{"formula": "Pt3ZnO6", "sg": "Cmmm, orthorhombic", "xc": "HSE06@PBE", "calculated energy gap [eV]": 1.34}
{"formula": "AlBN2", "sg": "P-4m2", "case": "+1% biaxial strain in the (100) plane", "xc": "DFT-PBE", "strain energy per atom [meV atom⁻¹]": 3.125, "mean in-plane stress σ_∥ (positive = tensile) [GPa]": 6.258}
{"formula": "MgMnO3", "sg": "I4/mcm, tetragonal", "xc": "DFT-PBEsol", "ΔE_f [eV atom⁻¹]": -2.04}
{"formula": "dhcp Al", "sg": "P63/mmc", "case": "started as P63/mmc", "xc": "LDA (VWN)", "remark": "doubtful", "average band velocity magnitude at E_F [10⁵ m/s]": 13.03}
{"formula": "PtPdCo2", "sg": "C2/m, monoclinic", "xc": "DFT (LDA)", "density of states within about 0.2 eV of the Fermi energy [states/eV per atom]": 1.089, "average band velocity magnitude at E_F [10⁵ m/s]": 3.114, "spin polarisation near the Fermi level [%]": -67.84, "largest local spin magnetic moment μ_spin [μB]": 1.828}
{"formula": "Nb2HfCN2", "sg": "I4/mmm, tetragonal", "xc": "DFT-PBE", "mean atomic volume [Å³/atom]": 11.3}
{"formula": "Mn2GaAlGe2", "sg": "P4mm, tetragonal", "case": "-0.8% biaxial strain in the (110) plane", "xc": "DFT (LDA)", "net magnetic moment μ [μB/atom]": 0.52}
{"formula": "ordered Ge0.5Si0.5O2", "sg": "F-43m, cubic", "xc": "DFT-PBE", "mean atomic volume [Å³/atom]": 19.3}